First-principles data

AgAu8Zn6 [R-3] | PET-OMat-S (machine-learned potential) | frequency of the lowest Γ-point optical mode (negative values denote imaginary frequencies): 32.35 1/cm
HgPb7Te8 [Pmmm], neutral missing Pb atom (v(Pb)) (site 4 of 4), 32-atom supercell, elemental reference states | PET-OMAD-S (machine-learned potential) | defect formation energy: 1.67 eV
Ba4PbAt4, (001) film, about 11 Å thick (on the ordered crystal's own axes), with I for the outermost At | hybrid DFT (HSE06) | computed VBM–CBM gap: 0.80 eV
Al2NbPt3 [P4/mmm], (101) surface plane, film thickness 13.7 Å | DFT (r2SCAN) | work function: 4.61 eV
Ta2Mo2CN [P-3m1], (11-20) surface, 9.3 Å film | optB88-vdW | computed VBM–CBM gap: 0.00 eV
benitoite-type BaO9Si4, Se dopant on a Si site (Se(Si)) (6-fold site), site fraction 1/8 | r2SCAN-L (remark: doubtful: it includes the strain energy of another functional's geometry) | substitutional energy: 8.02 eV
Ti3Se2 [I4/mmm] | GFN1-xTB (tight binding) | average DOS within approximately ±0.4 eV of the Fermi level: 2.822 states/eV per atom
SrCa2N2 [P-3m1] | DFT-LDA | reciprocal of the direction-averaged inverse hole effective mass: 1.440 m₀
AgCo3Nb2 [Ama2], (010) surface plane, film thickness 4.1 Å | hybrid DFT (HSE06) (remark: doubtful) | work function: 3.90 eV
Ag4Au [I4/mmm] | DFT (PBEsol) | V/N: 16.7 Å^3/atom
Ca3Mg4 [P6_3/m], (0001) surface plane, film thickness 8.2 Å | AM05 (remark: doubtful: it includes the strain energy of another functional's geometry) | surface energy: 0.70 J/m2
Pt3Al [I4/mcm], Mg substituting for Al, 25% Mg | DFT (r2SCAN) | lattice parameter a: 5.517 angstrom | unit-cell parameter c: 7.785 angstrom | ⟨d⟩ from the doped site to its 12 NNs: 2.771 angstrom | ΔV/V (per-atom volumes): 0.401 %
AgCCrY2 [P4/mmm] | DFT (PBEsol) | average DOS within approximately ±0.4 eV of the Fermi level: 0.581 states/eV per atom | DOS spin polarization near EF: -15.99 % | largest single-site spin moment (m_max): 1.953 μ_B
KSbSr [P6_3/mmc], (10-10) surface plane, film thickness 15.0 Å | DFT-LDA (remark: doubtful: it includes the strain energy of another functional's geometry) | surface energy: 0.92 J/m2
Ag2NiCr2Se6 [C2/m], neutral Se vacancy (site 2 of 2), 33-atom cell | optB88-vdW | average DOS within approximately ±0.4 eV of the Fermi level: 0.379 states/eV per atom | DOS spin polarization near EF: -2.30 % | total spin moment ms of the cell: 0.181 μ_B | largest single-site spin moment (m_max): 2.927 μ_B
eulytine (bismuth orthosilicate), Mg dopant on a Si site (Mg(Si)), site fraction 1/6 | hybrid DFT (HSE06) (remark: doubtful: it includes the strain energy of another functional's geometry) | substitutional energy: 6.92 eV
As2Ca3P [P-62m] | MACE-MPA-0 (machine-learned potential) | B0: 50 GPa
NbPd2Pt4, film, in (110) orientation,, ~11 Å thick, indexed on the ordered crystal's axes, outermost Pd replaced by Au | DFT (PBEsol) | computed VBM–CBM gap: 0.00 eV
ThCr2Si2-type ErFe2Ge2, (100) surface plane, film thickness 5.9 Å | DFT (PBEsol) (remark: doubtful) | nearest-neighbor distance averaged over all atoms: 2.418 angstrom | height difference between the highest and lowest nuclei in the film: 4.335 angstrom | minimum distance between any two atoms: 2.235 angstrom
Cu2Ga2S3Te [C2], Hg dopant on a Ga site (Hg(Ga)), site fraction 1/8 | PET-OMat-S (machine-learned potential) | substitutional energy: 1.24 eV
D022 vanadium trialuminide [I4/mmm], Rh dopant on a vanadium site (Rh(V)), site fraction 1/9 | BEEF-vdW | average DOS within approximately ±0.4 eV of the Fermi level: 0.308 states/eV per atom
Mo6NbTi [P4/mmm] | DFT (r2SCAN) | average DOS within approximately ±0.4 eV of the Fermi level: 0.619 states/eV per atom
MoNb [Pm-3m], (110) surface plane, film thickness 6.8 Å | DFT-LDA | work function: 4.81 eV
Br4Cu2KLi [I222], (001) surface plane, film thickness 12.5 Å | hybrid DFT (HSE06) | nearest-neighbor distance averaged over all atoms: 2.465 angstrom | height difference between the highest and lowest nuclei in the film: 11.48 angstrom | minimum distance between any two atoms: 2.269 angstrom